Computed values

Formula	Space group	Functional	Result
CuSn4S8	F-43m	r²SCAN	reflectivity (450 nm) 27 %; reflectivity (550 nm) 25 %; reflectivity (633 nm) 23 %; reflectivity (650 nm) 23 %
cubic RuV₃	Fm3̄m	r²SCAN	3d orbital population per V atom (occupied states) 3.9; barycentre of the filled part of the V 3d band referenced to the Fermi energy -1.74 eV; 4d orbital population per Ru atom (occupied states) 7.3; barycentre of the filled part of the Ru 4d band referenced to the Fermi energy -3.36 eV
tetragonal Ca₂Ga₃Ni₄Zn	P4̄m2	r²SCAN	mean net atomic charge of Ca from Bader analysis 1.41 e; mean net atomic charge of Ni from Bader analysis -0.59 e; mean net atomic charge of Zn from Bader analysis -0.03 e; mean net atomic charge of Ga from Bader analysis -0.13 e
LaMgAu4Al2	R-3m	r²SCAN	La-5d N(E_F) per eV per La atom 0.90; La-4f N(E_F) per eV per La atom 0.085; Au-5d N(E_F) per eV per Au atom 0.087; Al-3p N(E_F) per eV per Al atom 0.53